CSe2 (P63/mmc)
functional: r2SCAN+rVV10
cell volume per atom: 16.5 Å3/atom

TaCo5Zn4 (P4/mmm)
functional: r2SCAN+rVV10
average DOS within approximately ±0.2 eV of the Fermi level: 0.801 states/eV per atom
spin polarization ratio near the Fermi energy: -36.91 %
maximum site-projected spin moment: 1.691 μ_B